Simulation summary

r²SCAN+rVV10 predicts that MoO2Cl2 (Pmm2) has a mean Bader charge (Mo) of 2.67 e, a mean Bader charge (O) of -0.93 e and a mean Bader charge (Cl) of -0.41 e.

DFT-r2SCAN predicts that YCu3Si2 (#12) has a mean Bader charge (Y) of 1.70 e, a mean Bader charge (Cu) of -0.22 e and a mean Bader charge (Si) of -0.52 e.

DFT-r2SCAN predicts that YCo2Ga3 (#63) has a mean Bader charge (Y) of 1.64 e, a mean Bader charge (Co) of -0.52 e and a mean Bader charge (Ga) of -0.20 e.

r²SCAN+U gives NaNiFeF6 (#163) a mean Bader charge (Na) of 0.92 e, a mean Bader charge (Ni) of 1.49 e, a mean Bader charge (Fe) of 2.14 e and a mean Bader charge (F) of -0.76 e.

DFT-r2SCAN predicts that BaU2B2O10 (#12) has a mean Bader charge (Ba) of 1.71 e, a mean Bader charge (U) of 3.09 e, a mean Bader charge (B) of 2.42 e and a mean Bader charge (O) of -1.27 e.

DFT-r2SCAN predicts that NpPt6B2 (#191) has a mean Bader charge (Np) of 1.78 e, a mean Bader charge (Pt) of -0.46 e and a mean Bader charge (B) of 0.50 e.

DFT-r2SCAN gives Zn4AsNBr2 (#82) a mean Bader charge (Zn) of 0.87 e, a mean Bader charge (As) of -0.74 e, a mean Bader charge (N) of -1.48 e and a mean Bader charge (Br) of -0.62 e.

r²SCAN+rVV10 predicts that K3Ba2UTe6 (#12) has a mean Bader charge (K) of 0.80 e, a mean Bader charge (Ba) of 1.40 e, a mean Bader charge (U) of 1.81 e and a mean Bader charge (Te) of -1.17 e.

r²SCAN+rVV10 predicts that Sr3InAs3 (#62) has a mean Bader charge (Sr) of 1.42 e, a mean Bader charge (In) of 0.57 e and a mean Bader charge (As) of -1.61 e.

r²SCAN+U gives Pb4Fe3O8Cl (#123) a mean Bader charge (Pb) of 1.37 e, a mean Bader charge (Fe) of 1.86 e, a mean Bader charge (O) of -1.29 e and a mean Bader charge (Cl) of -0.78 e.

DFT-r2SCAN gives Rh3In2Se2 (#166) a mean Bader charge (Rh) of -0.28 e, a mean Bader charge (In) of 0.83 e and a mean Bader charge (Se) of -0.41 e.

DFT-r2SCAN predicts that HfRhIrAl (I-4m2) has a mean Bader charge (Hf) of 1.78 e, a mean Bader charge (Rh) of -1.33 e, a mean Bader charge (Ir) of -2.25 e and a mean Bader charge (Al) of 1.79 e.

r²SCAN+U gives VOF (P21/c) a mean Bader charge (V) of 1.99 e, a mean Bader charge (O) of -1.19 e and a mean Bader charge (F) of -0.80 e.

DFT-r2SCAN gives Sc6HfS8 (Fm-3m) a mean Bader charge (Sc) of 1.68 e, a mean Bader charge (Hf) of 1.94 e and a mean Bader charge (S) of -1.50 e.

DFT-r2SCAN predicts that ScZr3C2Te2 (#156) has a mean Bader charge (Sc) of 1.63 e, a mean Bader charge (Zr) of 1.71 e, a mean Bader charge (C) of -2.22 e and a mean Bader charge (Te) of -1.16 e.

r²SCAN+rVV10 gives Rb2Hg2CdSe4 (#12) a mean Bader charge (Rb) of 0.80 e, a mean Bader charge (Hg) of 0.36 e, a mean Bader charge (Cd) of 0.86 e and a mean Bader charge (Se) of -0.80 e.

DFT-r2SCAN gives LaAgAl (Imm2) a mean Bader charge (La) of 1.38 e, a mean Bader charge (Ag) of -1.28 e and a mean Bader charge (Al) of -0.09 e.

DFT-r2SCAN predicts that cementite-type Cr3C has a mean Bader charge (Cr) of 0.55 e and a mean Bader charge (C) of -1.66 e.

DFT-r2SCAN predicts that LaAu3Al2 (#65) has a mean Bader charge (La) of 1.64 e, a mean Bader charge (Au) of -1.38 e and a mean Bader charge (Al) of 1.25 e.

DFT-r2SCAN gives Sc2Ni3In5 (Cmc21) a mean Bader charge (Sc) of 1.52 e, a mean Bader charge (Ni) of -0.85 e and a mean Bader charge (In) of -0.10 e.

r²SCAN+rVV10 predicts that C5H8IN3 (P21/c) has a mean Bader charge (C) of 0.60 e, a mean Bader charge (H) of 0.20 e, a mean Bader charge (N) of -1.31 e and a mean Bader charge (I) of -0.69 e.

r²SCAN+rVV10 predicts that Mg(HSeO3)2·4H2O (#15) has a mean Bader charge (Mg) of 1.78 e, a mean Bader charge (H) of 0.65 e, a mean Bader charge (Se) of 2.08 e and a mean Bader charge (O) of -1.24 e.

r²SCAN+rVV10 gives C10H4AgN2S8 (#58) a mean Bader charge (Ag) of 0.49 e, a mean Bader charge (C) of -0.08 e, a mean Bader charge (N) of -1.45 e, a mean Bader charge (H) of 0.14 e and a mean Bader charge (S) of 0.33 e.

DFT-r2SCAN gives OsSbTe (P21/c) a mean Bader charge (Os) of -0.41 e, a mean Bader charge (Sb) of 0.39 e and a mean Bader charge (Te) of 0.02 e.

DFT-r2SCAN predicts that Ca2MgIn (#225) has a mean Bader charge (Ca) of 1.26 e, a mean Bader charge (Mg) of -0.35 e and a mean Bader charge (In) of -2.18 e.

DFT-r2SCAN predicts that Ti3VRu2 (#123) has a mean Bader charge (Ti) of 1.24 e, a mean Bader charge (V) of -0.48 e and a mean Bader charge (Ru) of -1.62 e.

r²SCAN+U gives ZnFe2O4 (R3m) a mean Bader charge (Zn) of 1.35 e, a mean Bader charge (Fe) of 1.90 e and a mean Bader charge (O) of -1.29 e.

DFT-r2SCAN gives Y8P3S4 (#12) a mean Bader charge (Y) of 1.62 e, a mean Bader charge (P) of -2.10 e and a mean Bader charge (S) of -1.67 e.

DFT-r2SCAN predicts that BiVS2 (#2) has a mean Bader charge (Bi) of 0.49 e, a mean Bader charge (V) of 1.54 e and a mean Bader charge (S) of -1.01 e.

r²SCAN+rVV10 gives C14H15NO2 (#4) a mean Bader charge (C) of 0.18 e, a mean Bader charge (H) of 0.07 e, a mean Bader charge (O) of -1.11 e and a mean Bader charge (N) of -1.33 e.

DFT-r2SCAN predicts that UNi4Sn (F-43m) has a mean Bader charge (U) of 1.28 e, a mean Bader charge (Ni) of -0.35 e and a mean Bader charge (Sn) of 0.13 e.

DFT-r2SCAN gives Sc2Mn3Fe (#63) a mean Bader charge (Sc) of 1.41 e, a mean Bader charge (Mn) of -0.61 e and a mean Bader charge (Fe) of -0.98 e.